| compound | case | method | remark | result |
|---|---|---|---|---|
| cubic diamond (carbon) | substitutional Mg (MgC), q = -2, without phonon-carrier scattering | PBEsol (partly with r2SCAN force constants) + T-matrix and Boltzmann transport | the same calculation in r2SCAN missed its lab check on dopants that give free carriers; from a small supercell, whose images affect the defect strongly | threshold defect concentration (lowering the lattice thermal conductivity at 300 K by 10%) 1.6e+18 cm⁻³; threshold defect concentration (lowering the lattice thermal conductivity at 300 K by 50%) 2.5e+19 cm⁻³ |
| Ta at the fcc Ir Σ5 (210)[001] symmetric tilt GB | replacing the most tightly squeezed iridium atom, one solute atom for every 0.83 nm² | r2SCAN | this method missed its lab check | segregation energy from a substitutional site in bulk Ir (negative if bound) 0.15 eV |